With r2SCAN, we obtain for a substitutional Ru impurity in cubic diamond (carbon) (net spin moment: 1 μB for charge +1, 0 μB for charge 0) (remark: one charge would lose its carrier to a band; such barriers missed their lab check, and real ones can be far lower) a classical barrier for hole capture at charge state 0 (configuration-coordinate diagram) of 0.46 eV and an Eb (Marcus), hole capture, q = 0 of 0.58 eV. Calculations on the CHOH* fragmentation step giving CH* + OH* on a CoSi2(110) slab with an Co/Si mixed termination with harmonic transition-state theory on rev-vdW-DF2 (remark: this method missed its lab check on barriers) yield a log10(kf/s⁻¹) at 200 °C of 6.3, a log10(kf/s⁻¹) at 300 °C of 7.4, a log10(kf/s⁻¹) at 400 °C of 8.2 and a log10(k_rev/s⁻¹) at 300 °C, per site at unit coverages of -4.2. Calculations on the reaction SiH3F* → SiH3* + F* on Si-terminated NbSi2(10-12) with optB88-vdW//rev-vdW-DF2 (remark: not checked against measurements) yield a reaction energy relative to isolated adsorbed species, without coadsorbate interactions of -0.18 eV. Calculations on the gas-phase dissociation SnMe3(OH)⁺ → SnMe3⁺ + OH with ωB97M-V//ωB97X-D3(BJ) (remark: not checked against measurements) yield a dissociation energy at 0 K of 1.53 eV. Calculations on the gas-phase DEA reaction e⁻ + BaO → Ba + O⁻ with B2GP-PLYP-D3(BJ)//ωB97X-D3(BJ) (remark: not checked against measurements) yield a thermodynamic threshold (T = 0 K) of 4.17 eV. Calculations on a Zn atom (bonded to 4 O; 3.05 Å from the defect) at interstitial H (charge -1; as H on metal; nearest metals In at 1.8 Å, In at 2.3 Å, Zn at 2.4 Å, Zn at 3.0 Å and Zn at 3.1 Å) in amorphous In-Ga-Zn oxide (In:Ga:Zn = 2:1:1) with HSE06 on r2SCAN geometries (remark: such values missed their lab check; a learned potential made the glass; usually not the lowest form at this charge) yield a ⁶⁷Zn quadrupolar coupling constant C_Q of -20.2 MHz. With rev-vdW-DF2, we obtain for the (111) face of aluminum with one phosphorus atom incorporated substitutionally in its first atomic layer (remark: this method missed its lab check on pure metals) a substitution energy E_sub with PH3 gas minus 3/2 H2 as the P reservoir and solid Al as the Al reservoir of -0.26 eV and a ΔE_seg (this site minus the equivalent site at 4.7 Å depth) of -0.33 eV. Calculations on interstitial Ta in monoclinic HfO2 (space group P21/c) (charge 0, spin 1/2, about C1 symmetry, nucleus: Hf with 7 O at 2.12 to 2.26 Å and 1 Ta at 2.64 Å, 2.64 Å from the atom with the most spin) with r2SCAN on HSE06 geometries yield an atomic spin population (Voronoi partitioning) of 0.195 electrons. With HSE06 on r2SCAN geometries, we obtain for an In atom (bonded to 6 O; 2.80 Å from the defect) at interstitial H (charge +1; as a hydroxyl; nearest metals Zn at 2.3 Å, In at 2.6 Å, In at 2.7 Å, In at 2.8 Å and In at 2.8 Å) in a-InZnO (In:Zn = 2:1) (remark: such values missed their lab check, which had only other elements; a learned potential made the glass) a ¹¹⁵In quadrupolar coupling constant C_Q of 210 MHz. Calculations on an O atom (of a hydroxyl; neighbours Ga at 1.96 Å (which has 4 O), Zn at 2.16 Å (4 O), Ga at 2.17 Å (5 O); H at 0.984 Å; 0.98 Å from the defect) at interstitial H (charge -1; as a hydroxyl; nearest metals Zn at 2.3 Å, Ga at 2.3 Å, Ga at 2.5 Å, Ga at 2.6 Å and Zn at 2.9 Å) in a-InGaZnO4 with HSE06 on r2SCAN geometries (remark: such values missed their lab check; a learned potential made the glass; it may ionize in a larger cell; metals trap two of the electrons, and in HSE06 such forms are almost never as stable as charge +1; the sign means little, as η is near 1) yield an oxygen-17 quadrupolar coupling C_Q of -4.26 MHz and an asymmetry parameter η of the electric field gradient tensor of 0.92. Calculations on the initial uptake of HfCl4 after the inhibitor (dimethylamino)trimethylsilane (100 Pa; a layer with a one-molecule gap in each cell wherever it stays) on bare tungsten(110) versus amorphous SiO2, OH coverage 4.1 nm⁻² (partial pressure of the precursor: 10 Pa) with transition-state theory on optB88-vdW//r2SCAN+rVV10 (no better than guessing on published processes) (remark: r2SCAN+rVV10 missed its lab check on sticking probabilities; first steps on ideal surfaces, not a film's selectivity; one patch of a glass that a learned potential made; the slab has a lower form; this approach missed its lab check on selectivity; uptake on SiO2 may be too high; uptake on W(110) may be too high) yield a decadic logarithm of the uptake rate ratio r(W(110))/r(SiO2) at 150 °C of 0.4 and a decadic logarithm of the uptake rate ratio r(W(110))/r(SiO2) at 250 °C of 1.0. With PBEsol on r2SCAN geometries, we obtain for substitutional Al on the W site in amorphous W4N (mean of the per-site values) (remark: not checked against measurements; a learned potential made the glass) an E_f of the substitutional defect relative to bulk Al and bulk W of -0.44 eV. Calculations on a Ge-on-C substitution in zinc-blende carborundum with r2SCAN (remark: the spin is unsure) yield a no. of unpaired electrons for defect charge +1 of 1, a no. of unpaired electrons for defect charge 0 of 0.0 and a μ_Ge in the PAW sphere at defect charge state q = +1 of 0.18 μB. Calculations on solid Ga(iPr-guan)3 (molecular crystal, sp. gr. P-1, Z(primitive) = 2, assumed isotypic with the In analogue) with r2SCAN+rVV10//rev-vdW-DF2 (remark: the same calculation in rev-vdW-DF2 missed its lab check on differences between like compounds) yield an electronic sublimation energy (no vibrational corrections) of 158.1 kJ/mol and an estimated sublimation enthalpy ΔH_sub at 298 K (static ΔE_sub − 2RT) of 153.2 kJ/mol. Calculations on the H–C complex (H_i–C_i) in elemental silicon (net charge -1 e) with r2SCAN (remark: such values missed their lab check; one k-point can split like atoms by about 0.3 eV; the frozen core may make Si's shifts 10 to 20% too large) yield a Si 2p binding energy shift relative to defect-free bulk in the initial-state approximation (single atom 3.1 Å from the defect centre) of -0.11 eV, a Si 2p binding energy shift relative to defect-free bulk in the initial-state approximation (single atom 3.3 Å from the defect centre) of -0.25 eV, an initial-state contribution to the Si 2p XPS binding-energy shift from the pristine crystal, averaged over 2 atoms 3.5 Å from the defect centre of -0.14 eV, a Si 2p binding energy shift relative to defect-free bulk in the initial-state approximation (single atom 3.6 Å from the defect centre) of -0.15 eV, a Si 2p EB(defective) − EB(pristine), initial state only, single atom, 3rd highest value of 3 kinds of site at 3.9 Å from the defect centre of -0.51 eV and an initial-state Si 2p core-level binding energy shift relative to the pristine crystal for an atom 3.9 Å from the defect center (2nd highest value among 3 inequivalent site types at that distance) of -0.36 eV. With transition-state theory on r2SCAN+rVV10, we obtain for the reaction Si-O + NH3 → Si-NH2 + H-O of one molecule with one Si-O bond in Si30C10O55H30 model of organosilicate glass (SiCOH) with a methyl-to-silicon ratio of 1:3 (attack on the Si of an SiO4 unit at one 1.63 Å bond chosen for a low saddle point, leaving O shared by 2 Si with a bridging angle of 126°) (remark: not checked against measurements; the glass is a bond-switching model; no tunnelling or back reaction) a common logarithm of the preexponential factor A in s⁻¹ (T = 900 °C, zero-point contribution included) of 10.1. Calculations on Mn at the symmetric Σ11 (113)[1-10] tilt GB in face-centered cubic Cu (dopant on Cu site, 4.72 dopant atoms/nm²) with LDA + Landauer transport (remark: the same calculation in r2SCAN missed its lab check on pure metals' clean boundaries; what a magnetic solute adds depends strongly on the functional; may not be converged) yield a RA_↑ of 0.192 fΩ m² and a spin-resolved specific resistance (spin down) of 1.12 fΩ m². Calculations on gaseous Hf(OMe)4(PH3) (name: tetramethoxo(phosphine)hafnium) with ωB97M-V//ωB97X-D3(BJ) (remark: the ion is at best metastable) yield a H(1s) character of the attached electron's orbital at the anion's equilibrium geometry of 26 %, a Hf(5d) character of the attached electron's orbital at the anion's equilibrium geometry of 24 %, a P(3p) character of the attached electron's orbital at the anion's equilibrium geometry of 20 %, a Hf(6s) character of the attached electron's orbital at the anion's equilibrium geometry of 6 %, an excess-electron MO fraction outside the free atoms' occupied AO shells (optimized anion) of 17 % and a r_rms of the extra electron's orbital in the relaxed anion of 2.5 Å. Calculations on the reaction AlH(CH3CH(CH3)O)* → Al(CH3CH(CH3)O)* + H* on Al-terminated Al3Ti(110) with optB88-vdW//rev-vdW-DF2 (remark: this method puts whole depositions too far uphill) yield a reaction energy relative to isolated adsorbed species, without coadsorbate interactions of 0.61 eV. With r2SCAN + a wind-force scattering model, we obtain for the jump of one matrix aluminum atom into an adjacent vacant aluminum site in Al6Re intermetallic (space group Cmcm, No. 63) (Al site 8f → equivalent site, d = 2.69 Å, fractional (Δx, Δy, Δz) = (0, 0, 0.3)) (remark: this method missed its lab check; the calculated sign isn't robust; its sign is often wrong in transition metals) an electromigration wind-force coefficient K, Z*_wind × ρ, with j parallel to the jump vector (negative = force in the direction of electron flow) of 12 μΩ cm. With HSE06 on r2SCAN geometries, we obtain for heavily tellurium-doped 4H-SiC (P6_3mc) with 1.56% silicon-site substitution (7.6×10²⁰ cm⁻³) (r2SCAN cell dimensions of the dopant-free crystal, periodic neutral dopants, h site 4-fold coordinated by C, local point group 3m, spin-orbit effects excluded) (remark: not checked against measurements; another form is close in energy, and other methods may prefer it) a calculated mean energy of the Te p level in the gap (above the valence band edge) of 2.12 eV, a calculated bottom of the Te p level in the gap (above the valence band edge) of 2.12 eV, a calculated top of the Te p level in the gap (above the valence band edge) of 2.12 eV, an electron occupancy of the Te p-derived defect level in the gap of 100 % and a share on Te of the Te p level in the gap of 34 %. With r2SCAN+rVV10, we obtain for MoCl5 adsorbed on a full inhibitor layer of trichloro(propyl)silane (bound by Si(nPr)Cl3 + H* → SiC3H7Cl2* + HCl; 2.7 per nm²), less one molecule per cell, on amorphous Al2O3 surface with an OH density of 7.2 nm⁻² (cell footprint 1.11 nm²) (remark: one patch of a glass that a learned potential made; the slab has a lower form) a shortest Cl–H distance between the molecule and the surface (Cl in the molecule, H in the surface) of 2.31 Å, a shortest Mo–O distance between the molecule and the surface (Mo in the molecule, O in the surface) of 2.17 Å, a height of the precursor Mo atom above the topmost heavy atom of the undisturbed layer of -1.7 Å and a Bader charge of the adsorbate of -0.16 e. Calculations on an O atom (bonded to 1 In and 3 Ga; 3.86 Å from the defect) at an O vacancy holding two H (charge +2; as one H on metal and a hydroxyl; the missing O was bonded to 1 In and 2 Ga; nearest metals Ga at 1.8 Å, In at 2.1 Å, Ga at 2.2 Å, In at 3.3 Å and Ga at 3.6 Å) in a-InGaO (In:Ga = 1:2) with r2SCAN (remark: not checked against measurements; a learned potential made the glass; the structure isn't a minimum in HSE06; without the cell's charged background, about 0.2 eV higher per unit of positive charge; with the core hole its sign may differ) yield an O 1s XPS binding energy shift (initial-state approximation) referenced to the mean of all O sites in the defect-free film of -0.11 eV and an O 1s binding energy shift in the initial-state approximation, relative to the same atom without the defect of 0.03 eV. Calculations on the reaction Ru(acac)2(CO)2* → Ru(acac)2(CO)* + CO* on Ru(0001) precovered with 5.0 H per nm² (1.59 nm² cell, acac: acetylacetonate) with RPBE//rev-vdW-DF2 (remark: the search may have missed a lower arrangement of the layer; any barrier to entering the layer is left out) yield an energy of the activated complex relative to the reactant in the gas phase of 0.78 eV.